Compound, Symmetry, Case, Functional, Remark, Result
Zr2Ti2CN3, R3m, uniaxially strained by +1.2% along [0001], DFT (LDA), -, DOS near E_F (about ±0.2 eV) 0.350 states/eV per atom
Pd4AuCuSn2, Pmmm, -3% biaxial strain in the (001) plane, SOGGA11, -, DOS near E_F (about ±0.2 eV) 0.543 states/eV per atom; E_strain 15.57 meV/atom; half-trace of the in-plane stress tensor (compression negative) -5.253 GPa
magnesium lanthanum zirconium oxide (MgLa2ZrO6), R-3, (0001) plane strained biaxially by +1.5%, M06-HF, -, absorption edge at α = 10 μm⁻¹ 13.29 eV; reflectance at 589 nm 6.619 %; refractive index at a wavelength of 589 nm 1.693; k at 589 nm 0.000; refractive index at a wavelength of 193 nm 1.763; k at 193 nm 0.000
Mg2ScWO6, R3, R3 order with 75% unlike pairs, DFT-PBEsol, -, DOS near E_F (about ±0.4 eV) 0.539 states/eV per atom; energy per atom referenced to the R3-ordered phase with 100% unlike pairs 4.970 meV/atom
Zr3Hf2TiGe2P, Ama2, -, DFT (r2SCAN), -, mean atomic volume 18.6 Å^3/atom
Ti-Pt-Bi compound Ti3Pt4Bi4, I-42m, (100) plane strained biaxially by +2%, TASK, -, computed lowest direct band-gap energy E_dir 1.109 eV
LaFCl2, R3m, +1.5% uniaxial strain along [1-100], PBEsol+D3, doubtful: it relaxed to a cell whose proportions differ from the given one's by over 8%, computed lowest direct band-gap energy E_dir 4.055 eV
cesium yttrium thallium sulfide (CsY2TlS4), P-6m2, -, DFT-PBEsol, -, hole effective mass m_h* harmonically averaged over directions 0.664 m0